## silver adatom on iridium (110)
DFT-PBEsol results
nearest-neighbor Ir distance at the saddle point of the minimum-barrier hop: 2.62 angstrom
perpendicular height at the transition state for the most favourable hop, referenced to the clean surface's highest atom: 1.74 angstrom
Bader partial charge at the lowest-barrier hop's transition state: 0.16 e
unsigned Hirshfeld spin moment of the adatom in the transition state for the easiest hop: 0.00 Bohr magnetons